DFT results

With WC, we obtain for ordered RhAl₀.₆₂₅Ga₀.₃₇₅ [R3] (remark: doubtful: it includes the strain energy of another functional's geometry) a formation energy of -0.81 eV per atom.
Calculations on CdCl₆CsSc [P312] with MACE-MPA-0 (machine-learned potential) yield a formation energy of -1.92 eV per atom.
With BEEF-vdW, we obtain for ordered Ga₀.₃₇₅Al₀.₆₂₅Sb₀.₈₇₅As₀.₁₂₅ [R3m] (remark: doubtful: it includes the strain energy of another functional's geometry) a formation energy of -0.18 eV per atom.
With r²SCAN, we obtain for AsCu₃S₃Se [Aem2] a formation energy of -0.27 eV per atom.
Calculations on CrMo₄Si₃ [I4/mcm] with r²SCAN yield a formation energy of -0.36 eV per atom.
Calculations on BaSrAl4O8 [P-31m] with MS2 (remark: doubtful: it includes the strain energy of another functional's geometry) yield a formation energy of -3.08 eV per atom.
With r²SCAN, we obtain for Mn₃O₈W [P2] (remark: not the ground state) a formation energy of -2.13 eV per atom.
Calculations on La₂NORh₄Si₄ [P4/mmm] with r²SCAN yield a formation energy of -1.43 eV per atom.
With MACE-MPA-0 (machine-learned potential), we obtain for AuBa₄Ru [C2/m] a formation energy of -0.07 eV per atom.
With GGA-PBEsol, we obtain for SrRuAl2 [Cmcm] a formation energy of -0.32 eV per atom.
Calculations on GeS₆Sn₂ [P3̄m1] with vdW-DF3-opt1 yield a formation energy of -0.44 eV per atom.
With AM05, we obtain for Ca₂Cu₂Mg₃ [C2/m] (remark: doubtful: it includes the strain energy of another functional's geometry) a formation energy of -0.05 eV per atom.
With PET-OMat-S (machine-learned potential), we obtain for La₃N₆Ni₂ [I4/mmm] a formation energy of -0.56 eV per atom.
Calculations on ordered LiSn₀.₅Ge₀.₅S₂ [Cm] with GGA-PBEsol yield a formation energy of -0.80 eV per atom.
With GGA-PBEsol, we obtain for B₆In₂N₅P₃ [P3m1] a formation energy of -0.09 eV per atom.
Calculations on BaGa₂Ir [R3̄m] with SevenNet-0 (machine-learned potential) yield a formation energy of -0.54 eV per atom.
With WC, we obtain for ordered In₂.₅Ga₀.₅S₄ [I4̄] (remark: doubtful: it includes the strain energy of another functional's geometry) a formation energy of -0.55 eV per atom.
With rVV10, we obtain for AgIn₃Zr₄ [P4/mmm] (remark: doubtful: it includes the strain energy of another functional's geometry) a formation energy of -0.21 eV per atom.
Calculations on InO₄ScZn [R3m] with MACE-MPA-0+D3(BJ) (machine-learned potential) yield a formation energy of -2.38 eV per atom.
With MACE-MPA-0 (machine-learned potential), we obtain for Ge₂MoNi₂Pd [P4mm] a formation energy of -0.26 eV per atom.
With GGA-PBEsol, we obtain for Mn₂Pd₅Si [Pbam] (remark: not the ground state) a formation energy of -0.40 eV per atom.
Calculations on AlC₂Ta₂Zr₃ [P3m1] with HSE (remark: doubtful: it includes the strain energy of another functional's geometry) yield a formation energy of -0.57 eV per atom.
Calculations on In₂Se₂SnTe₂ [Imm2] with GAM (remark: doubtful: it includes the strain energy of another functional's geometry) yield a formation energy of -0.05 eV per atom.
With r²SCAN, we obtain for Zr4N3 [Cmmm] a formation energy of -1.74 eV per atom.
Calculations on InO₇Ru₂Y [Imma] with GGA-PBEsol (remark: not the ground state; doubtful) yield a formation energy of -1.75 eV per atom.
With r²SCAN, we obtain for TiMoNi2Al4 [Pmm2] a formation energy of -0.36 eV per atom.
Calculations on Be₃STe₃Zn [Ima2] with GGA-PBEsol yield a formation energy of -0.45 eV per atom.
Calculations on TaTi2 [Fd-3m] with r²SCAN yield a formation energy of 0.19 eV per atom.
With LDA, we obtain for InSbTe₂ [R3m] a formation energy of -0.13 eV per atom.
Calculations on BeSn₂Te₄Zn [C2/m] with GGA-PBEsol yield a formation energy of -0.13 eV per atom.
With SevenNet-0 (machine-learned potential), we obtain for Ag₃Al₆CoNi₂ [Pm] (remark: doubtful: it relaxed to a cell whose proportions differ from the given one's by over 8%) a formation energy of -0.38 eV per atom.
With r²SCAN, we obtain for ordered MgGeS₁.₅Se₀.₅ [R3̄m] a formation energy of -0.87 eV per atom.